Computed values

vertical GaGeTe/SnS heterostructure of monolayers by HSE06 with r2SCAN's spin-orbit shift → calculated E$_{g}$(SnS) 2.126 eV, calculated E$_{g}$(GaGeTe) 1.585 eV
HfSe3 on In2Se3-oct by HSE06 with r2SCAN's spin-orbit shift (remark: unreliable, as it has next to no gap) → calculated E$_{g}$(In$_{2}$Se$_{3}$-oct) 1.504 eV, calculated E$_{g}$(HfSe$_{3}$) 1.053 eV
phosphorene on PdSe2 by HSE06 with r2SCAN's spin-orbit shift → calculated E$_{g}$(PdSe$_{2}$) 2.252 eV, calculated E$_{g}$(phosphorene) 1.554 eV
Mo0.75W0.25Te2 on MoSeS by HSE06 with r2SCAN's spin-orbit shift → calculated E$_{g}$(MoSeS) 1.938 eV, calculated E$_{g}$(Mo$_{0.75}$W$_{0.25}$Te$_{2}$) 1.328 eV
MoSSe on HfSSe by HSE06 with r2SCAN's spin-orbit shift → calculated E$_{g}$(HfSSe) 1.411 eV, calculated E$_{g}$(MoSSe) 1.938 eV
Sb2Te3 on PtO2 by HSE06 with r2SCAN's spin-orbit shift → calculated E$_{g}$(PtO$_{2}$) 3.429 eV, calculated E$_{g}$(Sb$_{2}$Te$_{3}$) 0.718 eV
vertical TiNBr/MoSeS heterostructure of monolayers by HSE06 with r2SCAN's spin-orbit shift → calculated E$_{g}$(MoSeS) 1.938 eV, calculated E$_{g}$(TiNBr) 1.597 eV
vertical MoSeTe/ZrS$_{2}$ heterostructure of monolayers by HSE06 with r2SCAN's spin-orbit shift (remark: unreliable, as it has next to no gap) → calculated E$_{g}$(ZrS$_{2}$) 1.981 eV, calculated E$_{g}$(MoSeTe) 1.592 eV
vertical MoTeS/PtSSe heterostructure of monolayers by HSE06 with r2SCAN's spin-orbit shift → calculated E$_{g}$(PtSSe) 2.111 eV, calculated E$_{g}$(MoTeS) 1.490 eV
MoSe2 on WS2 by HSE06 with r2SCAN's spin-orbit shift → calculated E$_{g}$(WS$_{2}$) 2.044 eV, calculated E$_{g}$(MoSe$_{2}$) 1.795 eV
vertical WSeS/SnS heterostructure of monolayers by HSE06 with r2SCAN's spin-orbit shift → calculated E$_{g}$(SnS) 2.126 eV, calculated E$_{g}$(WSeS) 1.904 eV
vertical MoTeS/PtTeS heterostructure of monolayers by HSE06 with r2SCAN's spin-orbit shift → calculated E$_{g}$(PtTeS) 1.230 eV, calculated E$_{g}$(MoTeS) 1.490 eV
vertical WSi$_{2}$N$_{4}$/HfSe$_{3}$ heterostructure of monolayers by HSE06 with r2SCAN's spin-orbit shift → calculated E$_{g}$(HfSe$_{3}$) 1.053 eV, calculated E$_{g}$(WSi$_{2}$N$_{4}$) 2.730 eV
vertical HgI$_{2}$/SnS heterostructure of monolayers by HSE06 with r2SCAN's spin-orbit shift → calculated E$_{g}$(SnS) 2.126 eV, calculated E$_{g}$(HgI$_{2}$) 2.560 eV
vertical PtSeTe/PtSeS heterostructure of monolayers by HSE06 with r2SCAN's spin-orbit shift → calculated E$_{g}$(PtSeS) 2.111 eV, calculated E$_{g}$(PtSeTe) 1.131 eV
vertical ZrNCl/phosphorene heterostructure of monolayers by HSE06 with r2SCAN's spin-orbit shift → calculated E$_{g}$(phosphorene) 1.554 eV, calculated E$_{g}$(ZrNCl) 2.881 eV
vertical GaGeTe/WSi$_{2}$N$_{4}$ heterostructure of monolayers by HSE06 with r2SCAN's spin-orbit shift → calculated E$_{g}$(WSi$_{2}$N$_{4}$) 2.730 eV, calculated E$_{g}$(GaGeTe) 1.585 eV
vertical PdS$_{2}$/PtTe$_{2}$ heterostructure of monolayers by HSE06 with r2SCAN's spin-orbit shift → calculated E$_{g}$(PtTe$_{2}$) 0.646 eV, calculated E$_{g}$(PdS$_{2}$) 2.214 eV
vertical SnS$_{2}$/PtSSe heterostructure of monolayers by HSE06 with r2SCAN's spin-orbit shift → calculated E$_{g}$(PtSSe) 2.111 eV, calculated E$_{g}$(SnS$_{2}$) 2.457 eV
vertical WSTe/MoSeS heterostructure of monolayers by HSE06 with r2SCAN's spin-orbit shift (remark: unreliable, as it has next to no gap) → calculated E$_{g}$(MoSeS) 1.938 eV, calculated E$_{g}$(WSTe) 1.649 eV
vertical MoSe$_{2}$/HfNBr heterostructure of monolayers by HSE06 with r2SCAN's spin-orbit shift → calculated E$_{g}$(HfNBr) 2.972 eV, calculated E$_{g}$(MoSe$_{2}$) 1.795 eV
GaS on TiNBr by HSE06 with r2SCAN's spin-orbit shift → calculated E$_{g}$(TiNBr) 1.597 eV, calculated E$_{g}$(GaS) 3.297 eV
vertical HfSSe/CdI$_{2}$ heterostructure of monolayers by HSE06 with r2SCAN's spin-orbit shift → calculated E$_{g}$(CdI$_{2}$) 3.116 eV, calculated E$_{g}$(HfSSe) 1.411 eV
vertical In2Se3-tet/CdI$_{2}$ heterostructure of monolayers by HSE06 with r2SCAN's spin-orbit shift → calculated E$_{g}$(CdI$_{2}$) 3.116 eV, calculated E$_{g}$(In$_{2}$Se$_{3}$-tet) 1.504 eV